non-crystalline InGaZnO4 formed by cooling at 270 kelvin per picosecond, In atom (bonded to 6 O; 3.58 Å from the defect) at an O vacancy (charge +2; the missing O was bonded to 1 In, 1 Ga and 1 Zn; nearest metals Zn at 1.7 Å, In at 2.1 Å, Ga at 2.9 Å, Zn at 3.2 Å and Zn at 3.5 Å) / LAK on r²SCAN geometries (remark: such values missed their lab check, which had only other elements; a learned potential made the glass; includes a lasting rearrangement of the glass) / quadrupole coupling constant C_Q of ¹¹⁵In 175 MHz